Calculated properties

a bilayer of α-In2Se3 (fourfold side up) on α-In2Se3 (fourfold side down) sliding from AbBcA BcAaB to AbBcA CaBbC stacking (registry given bottom first, anions in caps) was studied in DFT-LDA (remark: not checked against measurements; a change to the β form may be easier than sliding), where its sliding barrier (out of AbBcA BcAaB stacking) equals 38.19 meV per unit cell, its sliding barrier per area (out of AbBcA BcAaB stacking) equals 2.782 meV/Å² and its sliding barrier (out of AbBcA CaBbC stacking) equals 15.53 meV per unit cell.
The reaction N-MoF5* + N2H4 → N-MoF4(NHNH2)* + HF (co-reactant's ligand exchange; following N-H* + MoF6 → N-MoF5* + HF; the grafted Mo is bonded to one N of the surface; one surface proton has also moved) on β-Si3N4(0001) terminated with 6.0 NH2 and 6.0 NH groups per nm² (A = 1.50 nm² per surface cell) was studied in ωB97M-V//r2SCAN+rVV10 (remark: r2SCAN+rVV10 missed its lab check on barriers; a higher saddle may lie on the way; its electronic state is in doubt; the saddle covers only a later part of the step), where its barrier for the back reaction of the adsorbed products equals 0.55 eV and its overall energy barrier including desorption (largest rise from any state to a later one) equals 1.01 eV.
Within r2SCAN+rVV10, an As atom (bonded to 3 H, and to Ti of the surface) of intact adsorbed AsH3 on bare C54-TiSi2(001) (coverage 0.64 per nm²) (remark: the thin slab distorts; the surface is metastable, as it has a lower form; at best metastable, as a reacted form is lower) is found to have a d(As–H) of 1.51 Å, an adsorbate–substrate bond distance d(As–Ti) of 2.68 Å and a vertical position with respect to the top non-H surface atom prior to adsorption of 2.6 Å.
Within r2SCAN + T-matrix and Boltzmann transport, B(N) in wurtzite aluminium nitride (space group P6_3mc, hexagonal) (1E20 defects/cm3 of charge +4, B shifted off its lattice site (interstitial-like, adjacent vacancy), no phonon scattering by carriers, single-mode RTA, 300 K) (remark: this method missed its lab check on dopants that give free carriers; the defect's scattering is probably a little low) is found to have a phonon frequency f_50 at 50% of the accumulated κph of 2.5 THz and a phonon MFP at 50% thermal conductivity accumulation of 770 nm.
a perovskite superlattice with SrTiO3 and SrZrO3 layered parallel to the (111) plane (cation planes per layer: 3/1, stress: 0, space group: P-1, axes: pseudocubic, a ≤ b ≤ c) was studied in DFT-LDA (remark: the same calculation in r2SCAN+rVV10 missed its lab check; omits the quantum motion that keeps real SrTiO3 non-polar), where its ω_soft (E ∥ a) equals 90 cm⁻¹, its soft-mode frequency along the b axis equals 76 cm⁻¹, its frequency of the soft mode polarized along c equals 90 cm⁻¹, its Δε_soft/ε_ion along a equals 0.10, its b-axis soft-mode contribution normalized to the b-axis ionic dielectric constant equals 0.20 and its soft-mode fraction of the ionic dielectric constant along c equals 0.27.
H(i) in diamond cubic elemental silicon (charge 0, spin 1/2, about D3d symmetry, nucleus: Si with 4 Si at 2.34 to 2.36 Å, 3.55 Å from the atom with the most spin, mean of 6 alike) was studied in HSE06 hybrid DFT (remark: this charge is never the stable one; probably depends on the cell's size), where its site spin magnetisation (Voronoi-cell integration) equals 0.014 electrons, its s-projected spin magnetization within the atom's PAW sphere equals 0.001 electrons, its spin-up minus spin-down p occupation in the atom's PAW sphere equals -0.001 electrons and its Nd↑ − Nd↓ in the atom's PAW sphere equals 0.002 electrons.
Within DD-PBE0 on HSE06 geometries, the V(Zn)–H(i) complex in wurtzite zinc(II) oxide (space group P6_3mc, hexagonal) (charge 0, spin 1/2, about C1 symmetry, nucleus: Zn with 4 O at 1.93 to 2.01 Å, 2.01 Å from the atom with the most spin) (remark: the isotropic part lacks core polarization) is found to have an a_iso(⁶⁷Zn) of -18.6 MHz and an axial hyperfine parameter b(⁶⁷Zn) (where A∥ = a + 2b) of 2.43 MHz.
Within RPBE//r2SCAN+rVV10, the reaction F* + H* → HF (ligand's removal by adsorbed hydrogen; following HF → F* + H*) on uncovered Mo(110) surface (A = 1.12 nm² per surface cell) (remark: not checked against measurements) is found to have a ΔE_rxn (separated products) of 1.49 eV, a reaction energy, final state = products on the surface before desorption of 1.46 eV and an E_des of the gaseous product of 0.03 eV.
Within DFT (PBEsol), an isolated Mo adatom on a pseudomorphic Al monolayer on Ru(0001) (remark: the same calculation in r2SCAN+rVV10 missed its lab check on metal adatoms; functionals disagree on its spin; the added element's arrangement is assumed) is found to have an adatom binding energy relative to the free atom (negative = bound) of -3.625 eV.
Within DFT (PBEsol), Zr-alloyed SrTiO3 perovskite with 1 Zr on the Ti sublattice per 4 formula units ((111) film clamped to the lattice of SrRuO3, space group P1, pseudocubic axes a ≤ b ≤ c) (remark: not checked against measurements; for one orientation of the dopants; the cell is polar, so this may be a frozen ferroelectric's response; omits the quantum motion that keeps real SrTiO3 non-polar; includes local shifts around the defects) is found to have an ionic polarization calculated from formal charges of 10.9 μC/cm2.
the gas-phase reaction Al(acac)Cl2 → Al(CH3)Cl2 + CH3C(O)CHCO (acac: acetylacetonate) was studied in r2SCAN+rVV10//PBE0-D3(BJ) (remark: the same calculation in ωB97M-V missed its lab check on main-group barriers; the saddle lies below the separated products; a bond opens before this saddle, over an unknown barrier), where its Eyring activation enthalpy at 298 K (single step) equals 269.4 kJ mol⁻¹.
An H atom (of a hydroxyl; nearest O at 0.962 and 2.29 Å; its O has Ga at 1.84 Å (which has 5 O), Zn at 1.95 Å (4 O)) at interstitial H (charge -1; as a hydroxyl; nearest metals Ga at 2.4 Å, Zn at 2.5 Å, Ga at 2.7 Å, In at 2.9 Å and Zn at 3.0 Å) in low-density a-InGaZnO4 (ρ = 5.53 g/cm³) was studied in HSE06 on r2SCAN geometries (remark: such values missed their lab check, which had only other elements; a learned potential made the glass; metals trap two of the electrons, and in HSE06 such forms are almost never as stable as charge +1; includes a lasting rearrangement of the glass), where its C_Q (e²qQ/h) of ²H equals 0.309 MHz and its quadrupole asymmetry parameter η equals 0.06.
Ni(Cd) in greenockite (cadmium(II) sulfide) was studied in r2SCAN+rVV10 with HSE06 band edges (remark: such peaks were too low in GaN; this method missed its lab check on levels), where its emission peak energy for radiative electron capture in charge state +1 equals 1.47 eV.
Within r2SCAN meta-GGA, the bound F–vacancy pair, with the vacancy on the Al site, in NiAl (nickel monoaluminide) (space group Pm-3m, cubic) (F adjacent to 2 Al, after one lattice Ni hops into the Al vacancy, counting the cost of creating the vacancy, F2 gas as F source, pure Al as sink for the removed atom) (remark: not checked against measurements) is found to have a solution energy E_sol excluding zero-point energy of 0.46 eV and a heat of solution with zero-point correction of 0.47 eV.
the reaction BO2⁺(g) → BO⁺(g) + O(g) was studied in ωB97M-V//ωB97X-D3(BJ) (remark: not checked against measurements), where its E_diss at 0 K equals 5.66 eV.
the aqueous etch step in which H2O, aided by the F⁻ ion, breaks the Si-O bond of the SiO2 model cluster Si(OSiH3)F2-OSiH3 (1 M etchant, 3 more waters treated explicitly, associative channel) was studied in r2SCAN-D4/SMD//B3LYP-D4 (remark: this method missed its lab check), where its activation free energy at 25 °C (largest rise from the reactants or any earlier minimum) equals 39.0 kJ mol⁻¹ and its log₁₀(k_TST/s⁻¹) per bond (25 °C, [etchant] = 1 M) equals 6.0.
Within rev-vdW-DF2, *SiBr2I → *SiBr2 + *I on NbSi2(10-12) (Si-terminated) (remark: this method missed its lab check) is found to have an activation barrier relative to the adsorbed reactant of 0.07 eV.
Within r2SCAN + T-matrix and Boltzmann transport, F(P) in zincblende gallium(III) phosphide (charge state +2, off-center F, free-carrier scattering neglected) (remark: this method missed its lab check on dopants that give free carriers; the defect's scattering is probably a little low) is found to have a phonon thermal conductivity at room temperature and a defect density of 1 × 10¹⁷ cm⁻³ of 103 W/(m·K), a κL at room temperature with 1 × 10¹⁸ defects/cm³ of 93.5 W/(m·K), a lattice heat conductivity for 1 × 10¹⁹ defects per cubic centimeter at room temperature of 62.3 W/(m·K), a 300 K lattice thermal conductivity at a defect density of 1E20 cm-3 of 28.8 W/(m·K) and a lattice thermal conductivity κL (300 K, 1e21 defects/cm³) of 10.8 W/(m·K).
H2O adsorbed on α-quartz SiO2(0001) with 9.7 F per nm² (coverage 0.70 per nm², intact) was studied in r2SCAN+rVV10, where its net Bader charge of the adsorbate equals 0.02 e and its E_vac(after adsorption) − E_vac(before adsorption) equals -0.42 eV.
Within r2SCAN+rVV10, the reaction WF6 → WF5* + F* on amorphous Al2O3 with 7.2 OH/nm² (A = 1.11 nm² per cell) (remark: this method missed its lab check on barriers; a higher saddle may lie on the way; one patch of a glass that a learned potential made; other bonds change too; the saddle may be that of another motion; the slab has a lower form) is found to have a transition-state energy relative to the separated reactants of -1.46 eV.
Within r2SCAN+rVV10, single Mg atom on Se-deficient freestanding monolayer 1T-PtSe2, with a closest pair of Se atoms removed from the top and bottom surfaces (remark: this method missed its lab check) is found to have an Eb at the lowest-energy site, relative to the free atom (positive = bound) of 3.22 eV, a relative energy of the permeation transition state (reference: isolated atom) of -2.24 eV, an energy change on moving one Mg atom from the bulk to its most stable site of -1.41 eV, an energy of the penetration transition state referenced to bulk Mg of -0.43 eV, an energy at the global minimum site vs. adatom on the pristine sheet of -2.24 eV and an energy at the through-sheet saddle point with respect to an adatom on the defect-free sheet of -1.27 eV.
vacancy-compensated Sc-doped HfO2 (monoclinic, P21/c) with 6.25% Sc on cation sites and 1.56% vacancies on O sites (Hf30Sc2O63 SQS supercell, one configuration, matched to the polar phase's (111) plane at +2% biaxial strain, own lowest-energy orientation) was studied in r2SCAN meta-GGA (remark: not checked against measurements), where its εr^S (static, mean) equals 18.4, its out-of-plane static dielectric constant (constant strain, long axis ~55° and twofold axis ~55° from the film normal, normal inside the obtuse angle) equals 19.1, its mean electronic dielectric constant equals 4.64, its ε_min^S (static, smallest principal value) equals 15.4, its ε2^S (static, ε1^S ≤ ε2^S ≤ ε3^S, principal values) equals 19.4 and its largest principal static εr at constant strain equals 20.4.
Within r2SCAN-D4//ωB97X-D3(BJ), the reaction GaF3(g) + Si2H6(g) → Ga(SiH3)F2(g) + SiH3F(g) (remark: not checked against measurements) is found to have a ΔrH(298 K) of -92.7 kJ mol⁻¹.
aqueous Si-Si bond oxidation by H2O2 with added HF in the Si(SiH3)F2-SiH3 cluster used to model silicon (stepwise oxidation by 1 molar preassociated etchant with 3 added explicit waters) was studied in ωB97M-V/C-PCM//B3LYP-D4 (remark: this method missed its lab check; the change with temperature is unreliable), where its log10 of the Eyring rate constant per bond (s⁻¹) at 80 °C and 1 M preassociated etchant equals -0.5.